Simulation summary

| crystal | case | theory | remark | quadrupole coupling C_Q of ¹⁷O [MHz] | field-gradient asymmetry η |
|---|---|---|---|---|---|
| amorphous InGaZnO4 quenched at 270 K/ps | O atom (bonded to 2 In and 2 Zn; 3.45 Å from the defect) at an O vacancy (charge 0; the missing O was bonded to 1 In, 1 Ga and 2 Zn; nearest metals Zn at 1.8 Å, Ga at 1.9 Å, In at 2.0 Å, Zn at 2.5 Å and Zn at 3.7 Å) | r²SCAN | such values missed their lab check; a learned potential made the glass; the sign means little, as η is near 1 | 3.32 | 0.99 |